{"compound": "AlGa2Sc2N5", "space_group": "I-4m2, no. 119", "method": "DFT-PBEsol", "average volume per atom [A^3/atom]": 12}